Computed values

We ran AM05 on Ni9In2Sb (space group P-3m1) and found that its net magnetization is 0.02 μB per atom.

When PtNi4 (space group I4/m, No. 87) (-4.5% uniaxial strain along [110]) is calculated with DFT-PBEsol, the net magnetization is 0.57 μB per atom.

When MoRu3Co2 (space group P-6m2, No. 187) is calculated with AM05, the net magnetization is 0.37 μB per atom.

We ran WC on L12 TiCo3 (+1.5% biaxial strain in the (001) plane) and found that its net magnetization is 0.68 μB per atom.

We ran HISS on Cu3CeBi2 (space group P-3m1, No. 164) and found that its net magnetization is 0.19 μB per atom.

When Cu4MnSe4 (space group I-42m, No. 121) (at 4 GPa) is calculated with DFT (LDA), the net magnetization is 0.33 μB per atom.

When Fe3GaAl2 (space group P4/mmm, No. 123) is calculated with DFT (LDA), the net magnetization is 0.32 μB per atom.

When Co3Ni (space group Pm-3m, No. 221) (at 4.5 GPa) is calculated with revTPSS, the net magnetization is 1.41 μB per atom.